- ZnBe5Hg3Cd3S12 (P31m, #157), (0001) in-plane biaxial strain of -3%: r2SCAN hole effective mass (harmonic mean over directions) 0.450 m0, strain-induced change in total energy 13.86 meV per atom, ⟨σ∥⟩ (tension positive) -3.704 GPa
- Sn4As3 (R-3m, #166): r2SCAN (remark: doubtful) electronic density of states near the Fermi level (within about 0.2 eV) 0.311 states/eV per atom
- ReWS4 (P21/m, #11), external pressure of 6 GPa: PBE+D3(BJ) average volume per atom 16 Å3/atom
- Mo2TiSn2S10 (P-3m1, #164): PET-OMat-S (machine-learned potential) (remark: doubtful: it includes the strain energy of another functional's geometry) enthalpy of formation -0.6 eV per atom